First-principles data

The (10-10) surface of Zr3TiPb2N2 (P3m1) was studied in r2SCAN meta-GGA, where its surface energy equals 1.27 J/m2. Within r2SCAN meta-GGA, the (104) surface plane of Pd1 Sc4 Zn3 (P4/mmm, #123) is found to have a surface energy of 1.41 J/m2. Within r2SCAN+rVV10, the (001) surface plane of Br1 Te1 (C2/m, #12) is found to have a surface energy of 0.14 J/m2. Within r2SCAN meta-GGA, the (110) surface plane of O7 Si2 Sr1 Zr1 (P2<sub>1</sub>/c, #14) is found to have a surface energy of 1.23 J/m2. The (10-11) surface plane of Nb7 Zr1 (R-3m, #166) was studied in r2SCAN meta-GGA, where its surface energy equals 2.00 J/m2. The (010) surface plane of C3 Ta1 V5 (C2/m, #12) was studied in r2SCAN meta-GGA, where its surface energy equals 2.83 J/m2. The (10-3) surface of δ-Y2S3 (P21/m) was studied in r2SCAN+rVV10, where its surface energy equals 0.72 J/m2. The (21-31) surface plane of Cs1 Ta1 Te3 (P6<sub>3</sub>/mmc, #194) was studied in r2SCAN+rVV10, where its surface energy equals 0.25 J/m2. The (210) surface plane of Fe1 Ge2 Mn1 (P2<sub>1</sub>, #4) was studied in r2SCAN meta-GGA, where its surface energy equals 1.03 J/m2. Within r2SCAN+D4, the (13-2) surface plane of C4 F12 O5 Sb2 (C2/c, #15) is found to have a surface energy of 0.09 J/m2. The (001) surface plane of B2 C3 Th3 (P2/m, #10) was studied in DFT (PBEsol), where its surface energy equals 1.23 J/m2. The (101) surface of Ag3PS4 (I-42m) was studied in r2SCAN meta-GGA, where its surface energy equals 0.25 J/m2. Within r2SCAN meta-GGA, the (021) surface of BaAlGe5O2N7 (P1) (remark: may be polar) is found to have a surface energy of 1.62 J/m2. Within r2SCAN meta-GGA, the (101) surface of Ba2Rh3Sn5 (Ibam) is found to have a surface energy of 0.77 J/m2. Within r2SCAN meta-GGA, the (10-11) surface of Lu2FeAl3 (R-3m) is found to have a surface energy of 1.58 J/m2. The (130) surface plane of Si1 Te2 (Ibam, #72) was studied in r2SCAN+rVV10, where its surface energy equals 0.16 J/m2. The (0001) surface plane of Ge3 Y5 (P6<sub>3</sub>/mcm, #193) (alternative slab cut) was studied in r2SCAN meta-GGA, where its surface energy equals 1.20 J/m2. The (100) surface plane of Ba2 Ga1 S5 Sb1 (Pnma, #62) was studied in r2SCAN+rVV10, where its surface energy equals 0.48 J/m2. Within r2SCAN meta-GGA, the (100) surface plane of Co1 Eu1 Ge3 (I4mm, #107) is found to have a surface energy of 1.02 J/m2. Within r2SCAN meta-GGA, the (31-1) surface of Be2Ge2As3P (C2) (remark: may be polar) is found to have a surface energy of 1.07 J/m2. The (10-17) surface plane of Ge1 In1 Te3 (R-3, #148) was studied in r2SCAN+rVV10, where its surface energy equals 0.26 J/m2. The (10-2) surface plane of Ge1 N3 P1 (P2<sub>1</sub>, #4) was studied in r2SCAN meta-GGA (remark: may be polar), where its surface energy equals 1.76 J/m2. Within r2SCAN meta-GGA, the (10-12) surface plane of Co3 Ga1 Nb2 (P6<sub>3</sub>/mmc, #194) is found to have a surface energy of 2.54 J/m2. The (111) surface of Sr2NdRuO6 (Pc) was studied in r2SCAN meta-GGA, where its surface energy equals 1.06 J/m2. Within r2SCAN+U, the (11-1) surface plane of wolframite NiWO<sub>4</sub> is found to have a surface energy of 0.92 J/m2. The (010) surface plane of Na1 O4 Rb1 Zn3 (Cm, #8) was studied in r2SCAN meta-GGA, where its surface energy equals 0.78 J/m2. The (001) surface plane of Al1 Fe5 Si4 (P2<sub>1</sub>2<sub>1</sub>2<sub>1</sub>, #19) was studied in r2SCAN meta-GGA, where its surface energy equals 2.04 J/m2. Within r2SCAN meta-GGA, the (10-11) surface plane of N1 Pd1 V2 (P6<sub>3</sub>/mmc, #194) is found to have a surface energy of 2.18 J/m2. Within r2SCAN meta-GGA, the (01-12) surface plane of proustite Ag<sub>3</sub>AsS<sub>3</sub> is found to have a surface energy of 0.24 J/m2. The (110) surface plane of Mn4 Ni15 Zr1 (P4/mmm, #123) was studied in r2SCAN meta-GGA, where its surface energy equals 2.42 J/m2. Within r2SCAN meta-GGA, the (103) surface plane of Al2 Au7 Zn1 (I4/mmm, #139) is found to have a surface energy of 0.83 J/m2. Within r2SCAN+rVV10, the (213) surface plane of chalcopyrite ZnGeSb<sub>2</sub> (I-42d, #122) (remark: may be polar) is found to have a surface energy of 0.77 J/m2.